DFT results

Zn3STe2 (P3m1, #156) by Stillinger-Weber (force field) => lowest q = 0 optical phonon frequency ν_opt (minus sign if imaginary) 55.39 1/cm
ordered LuSc0.5In0.5N2 (R3m, #160) by PET-MAD-S 1.6+D3(BJ) (machine-learned potential) => lowest q = 0 optical phonon frequency ν_opt (minus sign if imaginary) 89.33 1/cm
Sb2Se2Te (R3m, #160), under biaxial strain of +2% in the (0001) plane by PET-OMat-S+D3(BJ) (machine-learned potential) => lowest q = 0 optical phonon frequency ν_opt (minus sign if imaginary) 50.80 1/cm
NbScSr2O6 (I4/m, #87) by SevenNet-l3i5 (machine-learned potential) => lowest q = 0 optical phonon frequency ν_opt (minus sign if imaginary) -67.39 1/cm
CuRu3 (P-6m2, #187) by PET-OMat-S (machine-learned potential) => lowest q = 0 optical phonon frequency ν_opt (minus sign if imaginary) 107.4 1/cm
BN, 2D slab, biaxially strained in plane by +2.4% by GGA-PBEsol => lowest q = 0 optical phonon frequency ν_opt (minus sign if imaginary) 806.8 1/cm
B2 AlNi, under uniaxial strain of -0.8% in the [001] direction by PET-OMat-S (machine-learned potential) => lowest q = 0 optical phonon frequency ν_opt (minus sign if imaginary) 293.6 1/cm
ordered Zr0.5Ti0.5N (P4/mmm, #123), under uniaxial strain of -0.5% in the [001] direction by GGA-PBE => lowest q = 0 optical phonon frequency ν_opt (minus sign if imaginary) 219.5 1/cm
Al9MoTaTi (Fmm2, #42) by MACE-MPA-0 (machine-learned potential) => lowest q = 0 optical phonon frequency ν_opt (minus sign if imaginary) 86.67 1/cm
Zr2HfCN2 (P3m1, #156) by PET-OMat-S (machine-learned potential) => lowest q = 0 optical phonon frequency ν_opt (minus sign if imaginary) 112.4 1/cm
Ag3AuCl4 (P-43m) by PET-OMat-S (machine-learned potential) => lowest q = 0 optical phonon frequency ν_opt (minus sign if imaginary) -35.29 1/cm
Rh2Sr3O7 (I4/mmm, #139) by MACE-MPA-0 (machine-learned potential) => lowest q = 0 optical phonon frequency ν_opt (minus sign if imaginary) -60.16 1/cm
CdBi2 (I4122) by PET-MAD-S 1.6 (machine-learned potential) => lowest q = 0 optical phonon frequency ν_opt (minus sign if imaginary) 23.13 1/cm
In3GaP4 (Amm2) by MACE-MPA-0 (machine-learned potential) => lowest q = 0 optical phonon frequency ν_opt (minus sign if imaginary) 57.68 1/cm
GaYO3 (P6_3/mmc, #194) by GGA-PBEsol => lowest q = 0 optical phonon frequency ν_opt (minus sign if imaginary) 97.60 1/cm, mean high-frequency relative permittivity 4.247, static refractive index n(0) averaged over directions 2.061, Δn (n_e − n_o) -0.011
CuAl (P-6m2, #187), under biaxial strain of +0.8% in the (0001) plane by EAM (force field) (remark: doubtful: it relaxed to a cell whose proportions differ from the given one's by over 8%) => lowest q = 0 optical phonon frequency ν_opt (minus sign if imaginary) 121.1 1/cm
Al5NP4 (R3m, #160) by GFN1-xTB (tight binding) => lowest q = 0 optical phonon frequency ν_opt (minus sign if imaginary) 63.52 1/cm
ordered Sc0.25In0.375Al0.375N (Cmm2, #35) by PET-OMAD-S (machine-learned potential) => lowest q = 0 optical phonon frequency ν_opt (minus sign if imaginary) 95.79 1/cm
TiIr2Al3 (P-3m1) by MACE-MPA-0 (machine-learned potential) => lowest q = 0 optical phonon frequency ν_opt (minus sign if imaginary) 44.44 1/cm
GaYSc3N5 (R3m, #160) by GGA-PBE => lowest q = 0 optical phonon frequency ν_opt (minus sign if imaginary) 79.34 1/cm
Pd2CoNi (P3m1) by EAM (force field) => lowest q = 0 optical phonon frequency ν_opt (minus sign if imaginary) 66.89 1/cm
In3GaNAs3 (Pmm2) by GGA-PBEsol => lowest q = 0 optical phonon frequency ν_opt (minus sign if imaginary) 39.14 1/cm
ordered ZnTe0.5Se0.5 (P-4m2, #115), +1% biaxial (100) strain at constant perpendicular cell length by GGA-PBE => lowest q = 0 optical phonon frequency ν_opt (minus sign if imaginary) 60.34 1/cm
wurtzite InSb (P6_3mc, #186), under uniaxial strain of -0.75% in the [1-100] direction by LDA => lowest q = 0 optical phonon frequency ν_opt (minus sign if imaginary) 29.50 1/cm